compound & space group & system & functional & remark & result \\
\hline
orthorhombic LaNi$_2$PC & Cmcm, no. 63 & - & PET-MAD-S 1.6 (machine-learned potential) & without LO-TO splitting & top optical phonon 772 cm⁻¹ \\
Rb2Ca2H4ClF & I4/mmm & - & r²SCAN & - & hole mass (harmonic mean over directions) 0.891 m_e \\
trigonal Sb$_2$AlP$_2$As & P-3m1, no. 164 & - & PET-OMat-S (machine-learned potential) & - & bulk modulus 82 GPa \\
Sr2PtZn & R3m & - & OFR2 & - & density of states within about 0.2 eV of the Fermi level 0.578 states/eV per atom; mean Fermi velocity 4.925 10⁵ m/s \\
GaAl4As5 & I-4m2 & - & r²SCAN & - & static permittivity 10.8 \\
tetragonal HfTiSi$_2$S$_8$ & I-4m2, no. 119 & - & GGA-PBEsol & doubtful: the cell and its end members may not have kept one structure & energy of mixing from HfSiS4 and TiSiS4 in the I41/amd structure 6.847 meV/atom \\
tetragonal ordered TiIn$_{0.5}$Ga$_{0.5}$ & P4/mmm, no. 123 & - & PBEsol+DMFT & - & largest lasting moment of a d shell in the paramagnet 0.261 μB; largest instantaneous moment of a d shell 1.652 μB; mass enhancement of the quasiparticles 1.303 \\
Sn2Te3 & P-3m1 & - & optB88-vdW & doubtful: it includes the strain energy of another functional's geometry & energy of formation -0.21 eV per atom \\
orthorhombic Fe$_5$Si & Cmmm, no. 65 & - & PET-OMat-S (machine-learned potential) & without LO-TO splitting & top optical phonon 341 cm⁻¹ \\
orthorhombic Rb$_2$GeAs$_2$ & Ibam, no. 72 & - & GGA-PBEsol & - & hole mass (harmonic mean over directions) 0.832 m_e; shear modulus (Hill average) 9.09 GPa; Young's modulus (Hill average) 23.65 GPa; Poisson's ratio (Hill average) 0.301; longitudinal speed of sound in a polycrystal 2.835 km/s; transverse speed of sound in a polycrystal 1.512 km/s \\
cubic NbMn$_4$Mg & F-43m, no. 216 & - & WC & - & net moment 1.27 μB per atom \\
hexagonal Co$_3$Si & P6$_3$/mmc, no. 194 & +2.4% axial strain in the [0001] direction & HISS & - & volume 9.9 Å³ per atom \\
cubic ZrNbMoPd & F-43m, no. 216 & - & r²SCAN & - & energy of formation -0.21 eV per atom \\
monoclinic ordered WS$_{1.25}$Se$_{0.75}$ & Pm, no. 6 & - & BEEF-vdW & doubtful: it relaxed to a cell whose proportions differ from the given one's by over 8% & theoretical band gap 0.00 eV \\
orthorhombic ordered InTe$_{0.5}$S$_{0.5}$ & Pmn2$_1$, no. 31 & +2% strain along [001], no Poisson relaxation & r²SCAN & - & lowest optical phonon at the zone centre (negative if imaginary) 35.88 cm⁻¹; mean electronic relative permittivity 9.776; long-wavelength refractive index (mean over directions) 3.127 \\
cubic Sr$_2$Pd & Fm-3m, no. 225 & - & N12 & - & bulk modulus 27 GPa \\
CaNbO3 & R3c & - & GGA-PBEsol & - & density of states within about 0.2 eV of the Fermi level 0.325 states/eV per atom; shear modulus (Hill average) 63.98 GPa; Young's modulus (Hill average) 170.1 GPa; elastic constant C11 298.1 GPa; elastic constant C12 147.1 GPa; elastic constant C13 137.3 GPa \\
rhombohedral NaRhSe$_2$ & R-3m, no. 166 & - & HSE06 & - & theoretical band gap 1.64 eV \\
KNa2BiO4 & I-42m & - & r²SCAN & - & energy of formation -1.46 eV per atom \\
rhombohedral ScCdAlO$_4$ & R3m, no. 160 & - & GGA-PBEsol & - & bulk modulus 168 GPa \\
orthorhombic ordered SnSe$_{0.75}$Te$_{0.25}$ & Cmmm, no. 65 & - & r²SCAN+SOC & - & energy of formation -0.35 eV per atom \\
rhombohedral CsWBr$_6$ & R-3m, no. 166 & (0001) biaxial strain, ε = +4.5% & r²SCAN+SOC & - & density of states within about 0.2 eV of the Fermi level 1.145 states/eV per atom; energy relative to the unstrained cell 7.274 meV/atom; mean in-plane stress, positive in tension 0.571 GPa \\
tetragonal LiCuHgSnS$_4$ & I-4, no. 82 & - & GGA-PBEsol & - & hole mass (harmonic mean over directions) 0.273 m_e; shear modulus (Hill average) 19.89 GPa; Young's modulus (Hill average) 53.09 GPa; elastic constant C11 71.36 GPa; elastic constant C12 47.05 GPa \\
ZrSnO4 & I-4m2 & +1.6% biaxial strain in the (001) plane & PET-OMat-S (machine-learned potential) & - & lowest optical phonon at the zone centre (negative if imaginary) 138.3 cm⁻¹; mean lattice thermal conductivity at 300 K 15.39 W/(m K); lattice thermal conductivity across the c axis at 300 K 18.02 W/(m K); lattice thermal conductivity along the c axis at 300 K 10.14 W/(m K); mean lattice thermal conductivity at 300 K with a single isotope of each element 15.63 W/(m K) \\